{"compound": "As2NiZr6", "space_group": "P-62m", "method": "r2SCAN", "remark": "metallic, and in good metals electrons carry most of the heat", "B/G ratio": 1.82, "longitudinal elastic wave velocity (v_l) [km s⁻¹]": 5.61, "S-wave velocity V_S [km s⁻¹]": 3.16, "Debye sound velocity v_D [km s⁻¹]": 3.52, "Debye temperature (Θ_D) [K]": 389, "minimum lattice thermal conductivity κ_min [W/m-K]": 0.92}
{"compound": "Au2CaGa2Zn2", "space_group": "R-3m", "method": "r2SCAN", "remark": "metallic, and in good metals electrons carry most of the heat", "B/G ratio": 3.99, "longitudinal elastic wave velocity (v_l) [km s⁻¹]": 3.38, "S-wave velocity V_S [km s⁻¹]": 1.46, "Debye sound velocity v_D [km s⁻¹]": 1.65, "Debye temperature (Θ_D) [K]": 184, "minimum lattice thermal conductivity κ_min [W/m-K]": 0.49}